crystal & space group & system & method & remark & CBM depth below vacuum [eV] \\
\hline
BiIn2Sb3Te9 & Cm & 2D sheet, layer count 1 & vdW-DF-C09 & - & 4.74 \\
GaAsO4 & C2221 & (110) surface, 10.0 Å film & r²SCAN & - & 4.68 \\
calcium thallium bromide (CaTl2Br4) & C2/m & (100) face, 12.2 Å slab & r²SCAN & - & 2.67 \\
lutetium yttrium oxide (LuYO4) & Cm & (010) face, 7.3 Å slab & TM & doubtful: the run may have ended in a false, metastable or unconverged electronic or spin state & 2.49 \\
In4P3As & - & (11-20) film, about 10 Å thick ({110} on the underlying cubic axes), with N for the outermost As & r²SCAN+D4 & - & 4.17 \\
ordered In0.25Ga0.25Al0.5P0.5Sb0.5 & Cm & (010) face, 8.3 Å slab & r²SCAN & - & 3.71 \\
potassium gold cadmium sulfide (KAuCdS2) & P2/c & (010) face, 10.7 Å slab & SCAN+rVV10 & - & 2.66 \\
ordered In0.6Al0.4As0.8Sb0.2 & Imm2 & (010) face, 8.5 Å slab & HISS & - & 3.83 \\
potassium cobalt chloride (KCoCl3) & P6_3/mmc & (10-10) face, 17.7 Å slab & HSE & - & 2.66 \\
ordered Hg0.5Zn0.5S0.5Se0.5 & Pm & (010) face, 14.1 Å slab & GGA-PBEsol & - & 4.60 \\
Li2TlAsI6 & R-3 & (11-20) surface, 10.8 Å film & r²SCAN & - & 4.31 \\
ThAsS & P4/nmm & (100) surface, 7.9 Å film & HSE & - & 3.87 \\
Li3Ba2TaN4 & C2/c & (001) surface, 19.2 Å film & HSE & - & 1.09 \\
ordered Hf0.8Zr0.2SSe & Cm & 2D sheet, 2 ML & vdW-DF-C09 & doubtful & 5.12 \\
calcium cadmium antimonide (Ca2CdSb2) & Pnma & (010) face, 9.2 Å slab & HISS+SOC & - & 3.22 \\
hafnium tin selenide (HfSn2Se6) & P-31m & 2D sheet, 3 ML & HSE06+D3 & - & 5.58 \\